Computed values

Within DFT (r2SCAN), orthorhombic H₂Na₂Pt in Immm is found to have a r2SCAN square-wire resistivity ρ (w = 8 nm, T = 300 K) of 9.0 μΩ cm.
Li2PbO3 in C2/c was studied in hybrid DFT (HSE06), where its heat of formation equals -1.4 eV/atom.
TaSeS in P63mc was studied in DFT-PBEsol, where its V/N equals 20 Å³ per atom.
perovskite-type AgFO₂Ti was studied in optB86b-vdW, where its crystallographic density D_x equals 5.95 g/cc and its signed distance to the hull of all other phases (positive above) equals 110 meV atom⁻¹.
Within hybrid DFT (HSE06), trigonal potassium yttrium carbonate (KY(CO₃)₂) in P312 is found to have a theoretical direct band gap of 5.99 eV.
Within r2SCAN+rVV10, Rh3Te4 in C2/m is found to have a crystallographic density D_x of 8.89 g/cc, a signed distance to the hull of all other phases (positive above) of 2 meV atom⁻¹, a cohesive energy per atom of 4.36 eV/atom and a DOS at the Fermi level of 0.41 per eV per atom.
ScPd3H2 in I4/mmm was studied in DFT (r2SCAN), where its theoretical bandgap equals 0.0 eV.
hexagonal B₂SnZr₂ in P6̄m2 was studied in DFT (r2SCAN), where its room-temperature resistivity equals 10 μΩ cm.